r2SCAN+SOC run on ScFe2CrN [P4/mmm] finished: net magnetic moment = 0.28 μB/atom
mBJ run on AuLiH2 [R-3m], ε_[11-20] = -3%, uniaxial finished: calculated smallest direct gap = 1.272 eV
BEEF-vdW run on AuS2I [C2221] (remark: without LO-TO splitting) finished: highest zone-center phonon frequency = 602 cm-1
HSE06 hybrid DFT run on Ni2HfAs2 [P-3m1] finished: lowest optical phonon at the zone centre (negative if imaginary) = 92.16 cm⁻¹
DFT (PBEsol) run on CuBTeSe [Cc] finished: lowest optical phonon at the zone centre (negative if imaginary) = 70.57 cm⁻¹
DFT (PBEsol) run on CaK2GeO4 [I-4] finished: lowest optical phonon at the zone centre (negative if imaginary) = 67.14 cm⁻¹, mean electronic relative permittivity = 2.865, long-wavelength refractive index (mean over directions) = 1.693, birefringence (extraordinary less ordinary index) = -0.016
r2SCAN meta-GGA run on BaMg3SnN4 [Cm] (remark: without LO-TO splitting) finished: highest zone-center phonon frequency = 685 cm-1
r2SCAN meta-GGA run on NbRb2SeCl5 [I4mm] finished: lattice constant a = 7.156 Å, lattice constant c = 10.34 Å, density = 3.261 g/cm³, mean distance to the nearest neighbour = 2.676 Å, mean distance from Cl to its nearest neighbour = 2.455 Å